DFT results

With r2SCAN+rVV10, we obtain for In2Se3-oct on MoS2 an interlayer binding energy of 15.4 meV Å⁻², an interface spacing of 3.41 angstrom and an interfacial dipole step ΔV of 0.0815 eV.
With r2SCAN+rVV10, we obtain for a film of monoclinic arsenic triselenide (010) on monoclinic hafnium oxide (10-1), fit 2 a work of interfacial separation of 0.416 J/m², a shortest nearest-neighbor distance across the interface of 2.49 angstrom and an interface dipole barrier of -0.265 eV.
Calculations on Pm-3m NiAl(110) on C2/c ZrMo2O8(001) with r2SCAN+rVV10 with HSE06 band edges (remark: this method failed a lab check: a barrier's change between two metals on one substrate) yield an electron barrier height of 0.285 eV and a hole barrier height of 4.04 eV.
With DFT-r2SCAN, we obtain for Ti3Hf on amorphous HfSiO4 (remark: a learned potential made the glass) a vacuum WF of the gate electrode with the dielectric removed of 3.47 eV and a W_sep (unrelaxed) of 3.32 J/m².